SOGGA run on NiCo₃Ir (Imm2, no. 44), -1% biaxial strain parallel to (010) finished: net magnetic moment μ = 0.00 μ_B/atom
PBEsol run on Au₃CoKC₆N₆ (P312, no. 149) (remark: doubtful: the run may have ended in a false, metastable or unconverged electronic or spin state) finished: net magnetic moment μ = 0.06 μ_B/atom
r²SCAN run on CrO (P4₂/mmc, no. 131), -2.4% biaxial strain parallel to (001) finished: net magnetic moment μ = 0.00 μ_B/atom
PBEsol run on Pd₅Co₃ (P4/mmm, no. 123), ε_biax = +3% in the (001) plane, all other strains zero finished: net magnetic moment μ = 0.95 μ_B/atom